DFT results

Compound  Symmetry  Case  measured  Theory  Remark  Result
D022 vanadium trialuminide  -  W_Al defect (site 2 of 2), x_W = 3.7%  -  HSE06  -  D(E) averaged from about 0.4 eV below to about 0.4 eV above EF 0.251 states/eV per atom
Y₅PtSe₄(100) surface  I4/mmm  4.0 Å slab  -  r2SCAN  -  calculated band gap 0.00 eV
MgZnS2  Pnma  (001) surface, 13.7 Å film  -  LDA  -  electron affinity (EA) 3.69 eV
VNi  P4/nmm  -  -  r²SCAN+rVV10  -  calculated band gap 0.00 eV
SrCaAg  I4mm  -  -  PBEsol  -  θD^el 188.3 K
Ba5Nb4O15  P-3m1  Hf substituting for Nb (3-fold site), 1 in 4  undoped Ba5Nb4O15 (layered perovskite, P-3m1): band gap 3.85 eV  DD-RSH-CAM  -  calculated maximum gap around the Fermi energy 3.007 eV; calculated electronic gap between occupied and empty levels 0.000 eV; total magnetization of the cell 1 μB; maximum spin magnetic moment on a single atom 0.376 μB
Zr₂Ru₃PdSi₃(110) surface  Amm2  7.1 Å slab  -  r2SCAN  -  E_surf 2.13 J m⁻²
Fr4HfTe4  I-42m  (110) surface, 10.9 Å film  -  HSE06  -  calculated band gap 2.55 eV
ZrTiN2  I41/amd  neutral N vacancy, 32-atom cell, from the pure elements  -  MS-B86bl  doubtful: it includes the strain energy of another functional's geometry  formation enthalpy 2.61 eV
ZnGa₄Al₅  P1̄  Si_Ga defect (site 2 of 2), 1 out of 20  -  r2SCAN  -  ΔE_sub 0.57 eV
bixbyite indium(III) oxide  -  Ca_In defect (site 1 of 2), 1 out of 16  -  r²SCAN+D3(BJ)  -  ΔE_sub -0.61 eV
Ru₇Rh  P6̄m2  Mn_Ru defect (site 4 of 4), x_Mn = 14.3%  -  r2SCAN  -  D(E) averaged from about 0.4 eV below to about 0.4 eV above EF 0.927 states/eV per atom
Ta₂W₂MoSi₁₀  Fmm2  vanadium on the Ta site (site 1 of 2), 1 out of 6  -  r2SCAN  -  D(E) averaged from about 0.4 eV below to about 0.4 eV above EF 0.214 states/eV per atom
ordered GaP₀.₇₅As₀.₂₅  R3m  neutral P_As defect (site 1 of 2), 48 atoms/cell  GaP0.75As0.25 (alloy, F-43m): band gap 2.12 eV (300 K, indirect, single-crystal epitaxial film, optical measurement)  HSE06  -  calculated maximum gap around the Fermi energy 2.053 eV; calculated electronic gap between occupied and empty levels 2.053 eV
In₆N₅As  P3m1  neutral Va_In defect (site 2 of 6), 36-atom simulation cell, with respect to the elemental phases  -  PET-OMat-S (machine-learned potential)  -  formation enthalpy -0.48 eV
iron(III) oxide  R3̄c  Cu_Fe defect, 1 out of 16  -  r2SCAN  doubtful: the cells may be in different spin or electronic states, so their differences needn't come from the stated change  D(E) averaged from about 0.4 eV below to about 0.4 eV above EF 0.183 states/eV per atom
TaAu₅(100) surface  C2/m  11.9 Å slab  -  LDA  -  D(E) averaged from about 0.2 eV below to about 0.2 eV above EF 0.417 states/eV per atom
Zr₅Ru₆Al  Immm  neutral Va_Zr defect (site 3 of 3), 24-atom simulation cell, with respect to the elemental phases  -  LDA  doubtful: it includes the strain energy of another functional's geometry  formation enthalpy 5.17 eV
Co₃Si  P6₃/mmc  Cd_Co defect, 1 out of 18  -  vdW-DF-cx  doubtful: it includes the strain energy of another functional's geometry  ΔE_sub 2.34 eV
LaIrCoO₆  P312  -  -  PBEsol  -  ΔHf -1.64 eV/atom
Ir₂Si(100) surface  Pnma  13.1 Å slab  -  TM  -  calculated band gap 0.00 eV
ordered CdS₀.₇₅Se₀.₂₅  P4̄m2  -  -  HISS  -  calculated maximum gap around the Fermi energy 2.303 eV; calculated electronic gap between occupied and empty levels 2.303 eV
Zr₄PtAg(110) surface  P4/mmm  9.4 Å slab  -  MS-PBEl  -  D(E) averaged from about 0.2 eV below to about 0.2 eV above EF 1.067 states/eV per atom
Ti₂NbZn₃(110) surface  P4/mmm  4.0 Å slab  -  r²SCAN+D3(BJ)  -  D(E) averaged from about 0.2 eV below to about 0.2 eV above EF 1.611 states/eV per atom
W8Ru  I4/mmm  (100) surface, 9.4 Å film  -  PBEsol  -  work function Φ 4.28 eV
Mo₂SSeTe₂  -  Cl_Se defect in a sheet, 1 out of 6  -  PBEsol  doubtful  work function Φ 3.91 eV
Ca2Ir4Ga3Sn  P-4m2  neutral Sn-on-Ir antisite (site 2 of 3), 30-atom cell  -  TPSS  -  D(E) averaged from about 0.4 eV below to about 0.4 eV above EF 0.433 states/eV per atom
spinel Mg₂VO₄  -  Al_Mg defect, 1 out of 8  -  HSEsol  -  total magnetization of the cell 5 μB; maximum spin magnetic moment on a single atom 1.209 μB
Cs5H4Br  C2/m  (010) surface, 9.1 Å film  -  r²SCAN+D3(BJ)  -  calculated direct gap Eg,dir 2.946 eV
laitakarite (Bi₄Se₃)  -  Ag_Bi defect (6-fold site), x_Ag = 6.25%  -  r²SCAN+D3(BJ)  -  lattice parameter a 4.209 angstrom; c-axis length 40.90 angstrom; mean dopant–neighbour distance over the 6 closest atoms 2.955 angstrom; change in cell volume per atom -2.315 %
ScPdGa₄  P2₁/m  -  -  OFR2  -  D(E) averaged from about 0.4 eV below to about 0.4 eV above EF 0.293 states/eV per atom
TaPd(110) surface  P4/mmm  9.8 Å slab  -  MACE-MPA-0 (machine-learned potential)  -  E_surf 2.33 J m⁻²